{"compound": "CH3CH2O(ads) on Ru(0001) at a preadsorbed 1,5-COD coverage of 1.3 nm⁻²", "system": "1.59 nm² cell, cod: 1,5-cyclooctadiene", "method": "RPBE//rev-vdW-DF2", "remark": "the same calculation in rev-vdW-DF2 missed its lab check on clean surfaces; the clean surface's cell may differ in width", "change in E_ads with respect to the pristine surface (positive = less strongly bound) [eV]": 0.21}
{"compound": "MoO2Br2 adsorbed on Mo(110) precovered with 23.2 B per nm²", "system": "1.12 nm² cell", "method": "r2SCAN+rVV10//rev-vdW-DF2", "remark": "the same calculation in rev-vdW-DF2 missed its lab check on clean surfaces; a ligand has nearly left the adsorbed molecule; it may split as it lands", "change in E_ads with respect to the pristine surface (positive = less strongly bound) [eV]": 3.94}
{"compound": "Si2H6 adsorbed on Ni/Si-terminated NiSi(111) precovered with 1.9 Me-amd per nm²", "system": "1.54 nm² cell, Me-amd: N,N'-dimethylacetamidinate", "method": "r2SCAN+rVV10//rev-vdW-DF2", "remark": "the same calculation in rev-vdW-DF2 missed its lab check on clean surfaces; an adsorbed state may be short-lived; the search may have missed a lower arrangement of the layer; the clean surface's cell may differ in width; it binds differently on the clean surface", "change in E_ads with respect to the pristine surface (positive = less strongly bound) [eV]": 0.08}
{"compound": "SiH2Cl on the Si-terminated (111) facet of TiSi2 (C54 structure) after preadsorption of 1.7 C6H6 per nm²", "system": "slab cell with a surface area of 1.82 nm²", "method": "r2SCAN+rVV10//rev-vdW-DF2", "remark": "the same calculation in rev-vdW-DF2 missed its lab check on clean surfaces; the clean surface's cell may differ in width", "change in E_ads with respect to the pristine surface (positive = less strongly bound) [eV]": -0.20}
{"compound": "SiH3SiH2 adsorbed on Si-terminated Mo3Si(110) precovered with 8.9 Cl per nm²", "system": "1.35 nm² cell", "method": "r2SCAN+rVV10//rev-vdW-DF2", "remark": "the same calculation in rev-vdW-DF2 missed its lab check on clean surfaces; the layer rearranges into a higher form than its reference, and a lower one may exist; an adsorbate has partly split", "change in E_ads with respect to the pristine surface (positive = less strongly bound) [eV]": 2.73}
{"compound": "Al(C2H5)3 adsorbed at Al/Ni-terminated NiAl(110) with 2.4 nm⁻² of pre-adsorbed dmap", "system": "1.64 nm² cell, dmap: 1-dimethylamino-2-propoxide", "method": "RPBE//rev-vdW-DF2", "remark": "the same calculation in rev-vdW-DF2 missed its lab check on clean surfaces; it may split as it lands; the layer has a lower arrangement that the search missed; the clean surface's cell may differ in width; it binds differently on the clean surface", "change in E_ads with respect to the pristine surface (positive = less strongly bound) [eV]": 0.21}
{"compound": "SiH3N(CH3)2 adsorbed on Si-terminated tetragonal MoSi2(112) precovered with 4.0 PF3 per nm²", "system": "1.24 nm² cell", "method": "r2SCAN+rVV10//rev-vdW-DF2", "remark": "the same calculation in rev-vdW-DF2 missed its lab check on clean surfaces; the surface itself rearranges; the layer rearranges into a lower form than its reference; an adsorbed state may be short-lived; the layer has a lower arrangement that the search missed; the search may have missed a lower arrangement of the layer; it binds differently on the clean surface", "change in E_ads with respect to the pristine surface (positive = less strongly bound) [eV]": 0.85}
{"compound": "CH3O adsorbed on the Rh(211) surface with 1.7 preadsorbed EtCp ligands per nm²", "system": "slab cell with a surface area of 1.78 nm²", "method": "RPBE//rev-vdW-DF2", "remark": "the same calculation in rev-vdW-DF2 missed its lab check on clean surfaces; the clean surface's cell may differ in width", "change in E_ads with respect to the pristine surface (positive = less strongly bound) [eV]": 0.07}
{"compound": "Si2H6* on Co/Si-terminated CoSi(100) precovered with 4.3 PF3/nm²", "system": "slab cell with a surface area of 1.17 nm²", "method": "r2SCAN+rVV10//rev-vdW-DF2", "remark": "the same calculation in rev-vdW-DF2 missed its lab check on clean surfaces; an adsorbed state may be short-lived; it may split as it lands; the slab's lower magnetic state isn't used", "change in E_ads with respect to the pristine surface (positive = less strongly bound) [eV]": 1.37}
{"compound": "SiHCl2 on CoSi2(111), Si termination, precovered with 3.4 (EtCp) per nm²", "system": "slab cell with a surface area of 1.49 nm²", "method": "rev-vdW-DF2", "remark": "this method missed its lab check on clean surfaces; the layer has a lower arrangement that the search missed; the clean surface's cell may differ in width", "change in E_ads with respect to the pristine surface (positive = less strongly bound) [eV]": 0.36}
{"compound": "SiHI2 on IrSi(011) (axes b < a < c), Si termination, precovered with 8.9 Cl per nm²", "system": "slab cell with a surface area of 1.57 nm²", "method": "r2SCAN+rVV10//rev-vdW-DF2", "remark": "the same calculation in rev-vdW-DF2 missed its lab check on clean surfaces; an adsorbed state may be short-lived", "change in E_ads with respect to the pristine surface (positive = less strongly bound) [eV]": 1.27}
{"compound": "Al(CH3)2Cl on the Al-terminated RuAl(100) surface bearing 2.5 acetylacetonate ligands per nm²", "system": "1.61 nm² cell, acac: acetylacetonate", "method": "r2SCAN+rVV10//rev-vdW-DF2", "remark": "the same calculation in rev-vdW-DF2 missed its lab check on clean surfaces; the clean surface's cell may differ in width; it binds differently on the clean surface", "change in E_ads with respect to the pristine surface (positive = less strongly bound) [eV]": -0.15}